Simulation summary

Sr2PtRhO6 (space group C2/m) by r2SCAN -> Bader partial charge averaged over Sr sites 1.63 e, Bader partial charge averaged over Pt sites 1.59 e, Bader partial charge averaged over Rh sites 1.60 e, Bader partial charge averaged over O sites -1.07 e
Y2CrZnAs2O2 (space group P-4m2) by r2SCAN -> shear elastic modulus 41.2 GPa, Young's modulus (Y) 106 GPa, Poisson ratio (ν) 0.29, density 5.75 g cm⁻³, bulk modulus of elasticity 82.9 GPa, universal anisotropy 0.67